First-principles data

DFT-HSE06 gives the (100) surface of Pt2AuAg8 (C2/m) (7.0 Å film) (remark: doubtful) a density of states N(E) averaged over approximately E_F ± 0.2 eV of 0.260 states/eV per atom.